Task: estimate the r²SCAN result for Ga5PSb4 (Imm2).
Answer: formation energy -0.26 eV per atom

Q: What does r²SCAN give for MgZnO2 (P-4m2) (-1% biaxial strain in the (001) plane)?
A: The strain normal to the (001) plane is 1.423 %.